Calculated properties

Task: estimate the HSE06 on r2SCAN geometries result for an O atom (bonded to 3 Ga and 1 Zn at 1.85 to 2.36 Å) in amorphous indium gallium zinc oxide with an atomic ratio of In:Ga:Zn = 1:2:1 (defect-free, quenched sample 7) (remark: such values missed their lab check; a learned potential made the glass).
Answer: nuclear quadrupole coupling constant C_Q of ¹⁷O 2.93 MHz